Task: estimate the HSEsol result for chalcopyrite copper gallium ditelluride [I-42d, #122].
Answer: formation energy from the elements -0.4 eV atom⁻¹
Experimentally, it has a formation enthalpy of -168.2 kJ/mol.

Task: estimate the r²SCAN result for the (110) surface of cubic Laves phase LaAl2 [Fd-3m].
Answer: vacuum work function 3.6 eV

Task: estimate the r²SCAN result for MgN₂Th [R-3m, #166].
Answer: crystal density 7.98 g/cm³, formation energy ΔE_cp relative to the most competing phases 137 meV/atom and cohesive energy 5.63 eV atom⁻¹

Task: estimate the r2SCAN+rVV10 result for the InKS₂(100) surface [I4/mcm, #140] (against: water).
Answer: IE (semilocal DFT) 6.36 eV and CBM depth below vacuum (semi-local functional) 3.54 eV

Q: What does derived from a search for surface states (r2SCAN+rVV10) give for MgZnBe2Te4 [I-4]?
A: The surface-to-bulk band gap ratio (semilocal DFT) is 94 %.

Task: estimate the r2SCAN+U result for FeNi₁₃O₁₄ [P-1, #2].
Answer: maximum local moment m_max 3.40 Bohr magnetons, saturation magnetization 0.00 T and energy by which FM order is favored over the best competing order -105 meV per magnetic atom

Task: estimate the r²SCAN result for the (11-20) surface of Re3Pt4 [P63/m].
Answer: vacuum work function 4.9 eV

Q: What does r²SCAN give for O₇V₈ [Fm-3m, #225]?
A: The maximum local moment m_max is 2.05 Bohr magnetons, the saturation magnetization is 0.00 T and the energy by which FM order is favored over the best competing order is -510 meV per magnetic atom.

Task: estimate the r²SCAN result for AlO₆TaZr [P321, #150].
Answer: average surface energy of the equilibrium crystal shape 1.53 J m⁻², Wulff area fraction of the main facet family 44 %, equilibrium morphology flatness 1, elongation ratio of the Wulff shape 1.12, sphericity of the Wulff shape 0.96 and ΔE_f (5 nm particle) -3.223 eV atom⁻¹

Task: estimate the r2SCAN+rVV10 result for AgSe₅Ta₃₅Te₅ [P2, #3].
Answer: crystal density 13.54 g/cm³, formation energy ΔE_cp relative to the most competing phases 35 meV/atom, cohesive energy 7.21 eV atom⁻¹ and D(E_F) 0.71 per eV per atom

Q: What does the study of doping limits (r2SCAN+rVV10, against HSE06's band edges) give for lead monoxide [I4/mmm, #139]?
A: The p-type pinning level E_pin − E_VBM is 0.46 eV.

Task: estimate the r²SCAN result for TbRu2P2 [I4/mmm].
Answer: bulk modulus K 173 GPa

Q: What does r²SCAN give for Al₃RuSc₂ [P6₃/mmc, #194] (remark: the magnetic order is undecided)?
A: The net magnetic moment μ is 0.1 μB/atom.

Q: What does HSE give for BBa₁₂Ca₇Mo₈O₄₈Sr₄ [P1, #1]?
A: The theoretical VBM–CBM gap is 1.1 eV.

Q: What does r²SCAN give for CuHfPd₂ [I4/mmm, #139]?
A: The average volume per atom is 15 Å^3/atom.

Q: What does HSE give for O₉Sr₃W₂ [C2/c, #15]?
A: The theoretical E_g (direct) is 4.32 eV.

Q: What does r²SCAN give for K2Ti5N7 [R-3m]?
A: The theoretical VBM–CBM gap is 0.0 eV.

Task: estimate the r²SCAN result for the helium interstitial (Heᵢ) in AlNZr₂ MAX phase.
Answer: change in total magnetic moment of the cell on adding one He atom 0.00 Bohr magnetons

Q: What does r²SCAN give for Al₄LiPd₂ [R-3m, #166]?
A: The crystal density is 5.08 g/cm³, the formation energy ΔE_cp relative to the most competing phases is -3 meV/atom, the cohesive energy is 4.12 eV atom⁻¹ and the D(E_F) is 0.29 per eV per atom.

Task: estimate the r²SCAN result for interstitial O in NbGa2 [Cmmm].
Answer: change in total magnetic moment of the cell on adding one O atom 0.00 Bohr magnetons

Q: What does r²SCAN give for GaNi₆O₈ [Fm-3m, #225]?
A: The bulk modulus K is 191 GPa.

Task: estimate the DD-RSH-CAM with spin-orbit coupling result for AgFO₂Ti [Ima2, #46].
Answer: theoretical excess of the smallest direct bandgap over the fundamental bandgap at the DD-RSH-CAM level 0.12 eV

Q: What does G0W0 with spin-orbit coupling give for CsIrTe2 [R-3m]?
A: The theoretical VBM–CBM gap is 1.4 eV.

Q: What does r2SCAN+U give for layered lithium chromite [R-3m, #166]?
A: The modulus of elasticity in shear is 87 GPa and the Young's modulus of elasticity is 216 GPa.

Q: What does r²SCAN give for CsLaMgTe₃ [Cmcm, #63]?
A: The modulus of elasticity in shear is 8 GPa and the Young's modulus of elasticity is 21 GPa.

Q: What does r²SCAN give for Ba₃₁ClHO₃₁ [I4mm, #107]?
A: The crystal density is 5.77 g/cm³, the formation energy ΔE_cp relative to the most competing phases is 26 meV/atom and the cohesive energy is 5.13 eV atom⁻¹.

Q: What does HSE give for Sn₂Zr [P6₂22, #180]?
A: The net magnetic moment μ is 0.0 μB/atom.

Task: estimate the GGA-PBEsol result for B₅CN₄ [Pmma, #51].
Answer: net magnetic moment μ 0.0 μB/atom

Q: What does r2SCAN+rVV10 give for the post-perovskite CaO₃Pt(130) surface?
A: The E_surf is 1.7 J m⁻².

Task: estimate the r²SCAN result for AlAuO₂ [R-3m, #166].
Answer: crystal density 9.56 g/cm³ and cohesive energy 5.24 eV atom⁻¹

Q: What does r²SCAN give for Ni₃Pt₁₁ [P2/m, #10] (remark: the magnetic order is undecided)?
A: The net magnetic moment μ is 0.0 μB/atom.

Task: estimate the r2SCAN+U+rVV10 result for Ca₅Mg₄O₂₄V₆ [I4₁22, #98].
Answer: modulus of elasticity in shear 57 GPa and Young's modulus of elasticity 144 GPa